DFT results

## polar orthorhombic (Pca21) ZrO2 with La on 6.25% of the cation sites and Ta on 6.25% of the cation sites, unstressed, disorder represented by a single Zr28La2Ta2O64 quasirandom cell
hybrid DFT (HSE06) results
remark: not checked against measurements
calculated band gap (counting any defect levels): 5.27 eV

## adsorbed CH3CH(CH3)NH2 on Si-terminated CoSi2(111)
r2SCAN+rVV10//rev-vdW-DF2 results
remark: the same calculation in rev-vdW-DF2 missed its lab check on binding energies
harmonic free energy of adsorption at 10 Pa (200 °C): -0.17 eV
harmonic free energy of adsorption at 10 Pa (300 °C): 0.09 eV
harmonic free energy of adsorption at 10 Pa (400 °C): 0.34 eV

## splitting of Ge(OH)2F-OSiH3 (model cluster for the oxide of SiGe) at its Ge–O bond by HF together with H3O⁺ in aqueous medium, with 3 extra waters treated explicitly, 1 mol L⁻¹ preassembled etchant, via an associative path other than the lowest path identified
r2SCAN-D4/SMD//B3LYP-D4 results
remark: this method missed its lab check
Gibbs energy barrier at 25 °C (largest rise from the reactants or any minimum reached first): 40.8 kJ/mol

## trimolybdenum silicide (Pm-3n, No. 223), substitutional C (C_Mo) in the off-centre configuration
DFT (r2SCAN) results
remark: not checked against measurements
formation energy relative to that of C's most stable site (extreme Mo-rich limit, where a native defect costs no energy): 1.43 eV
formation energy relative to that of C's most stable site (extreme Si-rich limit, where a native defect costs no energy): 0.00 eV
formation energy relative to that of C's most stable site (chemical potentials midway between their two extremes): 0.00 eV

## amorphous InGaZnO4 surface with OH at an areal density of 6.9 nm⁻², surface In atom (bonded to 4 O, and to O of the adsorbate; 1.4 Å below the adsorbate-free surface's top heavy atom) beside reacted CO2 (turned into CHO3 (with OH from the slab, on In and Zn)), at a coverage of 0.86/nm²
r2SCAN ΔSCF on r2SCAN+rVV10 geometries results
remark: its lab check passed, but had no case like this; one small patch, and a learned potential made the glass; the surface is metastable, as it has a lower form; its calibration, in a metal, may not carry over; other products may be lower
core-level In 3d5/2 binding energy (from the vacuum level of the adsorbate-free surface, calibrated to one measured line): 449.82 eV

## the aqueous cleavage of the Ge-Si bond of Ge(SiH3)(OH)2-SiH3 (a cluster model of SiGe) by HF2⁻, 3 further explicit waters, etchant at 1 mol/L, associative path
B3LYP-D4/C-PCM results
remark: this method missed its lab check; ωB97M-V's barriers for Ge and SiGe are far above those from measured etch rates
Gibbs energy rise at 25 °C (between the two points that set ωB97M-V's barrier): 150.2 kJ/mol

## gaseous Sn(dmamp), name: (1-dimethylamino-2-methyl-2-propoxo)tin
binary-encounter-Bethe (BEB) theory on Hartree-Fock orbitals with an ωB97M-V threshold results
remark: not checked against measurements
total electron-impact ionization cross section at 50 eV: 22.1 Å²
total electron-impact ionization cross section at 70 eV: 23.2 Å²
total electron-impact ionization cross section at 100 eV: 22.4 Å²
total electron-impact ionization cross section at 200 eV: 17.7 Å²
total electron-impact ionization cross section at 500 eV: 10.3 Å²
total electron-impact ionization cross section at 1000 eV: 6.25 Å²

## O2 molecule at an interstitial site in amorphous InGaZnO with an In:Ga:Zn ratio of 1:1:2, site: beside a void, form at q = 0: triplet O2, metal bonds: none on either O
DD-PBE0 results
remark: a learned potential made the glass; not checked against measurements, and a related check on crystals missed; one site in one model
effective correlation energy U: 0.05 eV

## MoCl4(a) → MoCl3(a) + Cl(a) on the Mo(321) facet
RPBE//rev-vdW-DF2 results
remark: it probably has a faster way to split; a reactant or product has no intact minimum; further bonds break past the saddle
activation barrier from the adsorbed reactant: 0.13 eV
energy of the transition state relative to the gas-phase reactant: -3.73 eV

## TiO2 (anatase, 8 f.u.) with Mg on 1 of the Ti sites and 2 H in interstitial positions, relaxed to zero stress, lowest-energy configuration sampled, SG P1, axes as in ideal anatase, a ≤ b
DFT (PBEsol) results
remark: the same calculation in PBEsol on the r2SCAN+rVV10 structure missed its lab check
optical permittivity along a: 6.28
optical permittivity along b: 6.27
optical permittivity along c: 5.43

## a-HfF4, reaction HfBr* + F* + HBr(g) → HfBr2* + HF(g) at a top Hf atom (originally bonded to 6 F), 1.39 nm² slab cell
rev-vdW-DF2//r2SCAN+rVV10 results
remark: not checked against measurements; one site of one small amorphous model
reaction energy of the ligand's uptake: 0.30 eV

## bare Ru(0001) surface, reaction AlMe3 → AlCH3* + CH3* + CH3* (in which further bonds part too; AlMe3 = trimethylaluminium), surface cell area 1.01 nm², p = 10 Pa
transition-state theory on r2SCAN+rVV10 results
remark: this method missed its lab check on sticking probabilities; an upper limit; no saddle was found
log10 of the reaction probability per collision (250 °C): 0.0

## amorphous In-Ga-Zn-O (In:Ga:Zn = 1:1:4), In atom (neighbours O at 2.04, 2.08, 2.09, 2.21 and 2.35 Å; nearest metal In at 3.12 Å; 2.43 Å from the defect) at an O vacancy (charge +2; the missing O was bonded to 2 In and 2 Zn; nearest metals Zn at 2.4 Å, In at 2.4 Å, In at 2.4 Å, Zn at 2.9 Å and Zn at 3.4 Å)
DFT (r2SCAN) results
remark: such values missed their lab check, which had only other elements; a learned potential made the glass
quadrupole coupling C_Q of ¹¹⁵In: -207 MHz
field-gradient asymmetry η: 0.74

## MnP-type NiSi (Pnma), Ge on Ni's site next to a vacancy of Ni, in the lowest form on its migration path
DFT (r2SCAN) results
remark: a rival form or path lies close; not checked against measurements
relaxation volume: 3.3 Å³

## Al2O3/SiO2 (IL)/Si(001), O atom (bonded to 3 Al at 1.79 to 1.91 Å; 1.1 Å into the amorphous Al2O3 from the SiO2/Al2O3 interface nearest the channel's lower face) in a stack
PBEsol ΔSCF on HSE06 geometries results
remark: atoms' shifts narrowly missed their lab check; one small model of the interface; includes this model's interface dipole
core-level O 1s binding-energy shift (relative to the mean line inside the amorphous SiO2 on the channel's upper face): -1.14 eV
initial-state part of the O 1s shift (relative to the mean line inside the amorphous SiO2 on the channel's upper face): -0.69 eV
final-state (screening) part of the O 1s shift (relative to the mean line inside the amorphous SiO2 on the channel's upper face): -0.45 eV

## bare W(110) surface, reaction WOCl4 → WOCl3* + Cl* at a full inhibitor layer of butanethiol (bound by BuSH → C4H9* + S* + ½ H2; 2.7 per nm²), less one molecule per cell,, surface cell area 1.48 nm², p = 10 Pa
transition-state theory on r2SCAN+rVV10 results
remark: not checked against measurements; an unconfirmed saddle; with estimated vibrations
log10 of the prefactor of the reaction from the adsorbed state in s⁻¹ (400 °C): 13.2
log10 of the rate constant of the reaction from the adsorbed state in s⁻¹ (400 °C): 12.3

## OSG network (SiCOH) of composition Si22C22O33H66 with as many CH3 groups as silicon atoms, one HCl molecule, single-cell bottleneck, center-to-nearest-atom distance 1.66 Å in the pristine glass, closest gas–glass approach 1.85 Å between H and H
rev-vdW-DF2 on r2SCAN+rVV10 geometries results
remark: not checked against measurements; the glass is a bond-switching model; a lower path may be missing
barrier to permeation (highest point of the easiest path through the glass, relative to the free gas): 0.13 eV
barrier to diffusion (highest point of the easiest path through the glass, relative to the lowest site): 0.59 eV

## O-doped puckered SnSe monolayer, O on the Se sublattice, free-standing
dielectric-dependent range-separated hybrid r2SCAN results
remark: the defect holds the carrier little better than the perfect sheet does; such values missed their lab check
transition level above valence band (0/-2): 1.89 eV
transition level below conduction band (0/-2): 0.30 eV
transition level relative to the vacuum level (0/-2): -3.19 eV

## Co(Me-amd)2 adsorbed on Co(0001), Me-amd: N,N'-dimethylacetamidinate
detailed balance with unit sticking on r2SCAN+rVV10//rev-vdW-DF2 results
remark: the same calculation in rev-vdW-DF2 missed its lab check on binding energies; its magnetic state may differ from rev-vdW-DF2's; may be bound too weakly, as this method favours another spin
log10 of the desorption rate constant in s⁻¹ (200 °C): -12.3
log10 of the desorption rate constant in s⁻¹ (300 °C): -5.8
log10 of the desorption rate constant in s⁻¹ (400 °C): -1.3

## an O vacancy holding one H in amorphous In-Ga-Zn oxide (In:Ga:Zn = 5:1:6), Fermi level at the conduction band minimum, against ½O2 and ½H2
HISS results
remark: a learned potential made the glass; not checked against measurements; some of its traps are shallow in r2SCAN, and may ionise in a larger cell
standard deviation over sites of the formation energy (charge -1): 0.75 eV

## TaCl4 + SiH3Cl abstraction channel of the gas-phase TaCl5 + SiH3 reaction
PBE0-D3(BJ)//ωB97X-D3(BJ) results
remark: the same calculation in ωB97M-V missed its lab check on transition metals' reaction enthalpies; strong spin-orbit coupling is left out
reaction enthalpy at 298 K: -96.4 kJ/mol

## O-adsorbed Cu(100) (θ = 23.7 O/nm², initially adsorbate-free surface), reaction H2O(g) → O(surface) + H2(g), 1.01 nm² slab cell
RPBE//r2SCAN+rVV10 results
remark: r2SCAN+rVV10 missed its lab check; a rebuilt layer, which a real surface needn't reach; its electronic state is in doubt; r2SCAN+rVV10's magnetism here may be an artefact
mean reaction energy (from zero up to this coverage): 1.45 eV

## a-Al2O3 slab with 7.2 surface OH per nm², reaction [C4H9O3P]H* + Hf(NMe2)4 → [C4H9O3P]Hf(NMe2)3* + HNMe2 (Hf(NMe2)4 = tetrakis(dimethylamido)hafnium) at a full inhibitor layer of butylphosphonic acid (bound by BuPO3H2 + OH* → PC4H10O3* + H2O; 5.4 per nm²), less one molecule per cell,, surface cell area 1.11 nm², p = 10 Pa
transition-state theory on r2SCAN+rVV10 results
remark: not checked against measurements; an upper limit; one patch of a glass that a learned potential made; the reference layer relaxed to a lower form; the slab has a lower form; with estimated vibrations
log10 of the reaction probability per collision (250 °C): 0.0

## gas-phase reaction W(PF3)6 → W(PF3)5 + PF3
ωB97M-V//PBE0-D3(BJ) in PySCF results
remark: this method missed its lab check
bond dissociation enthalpy at 298 K: 200.6 kJ/mol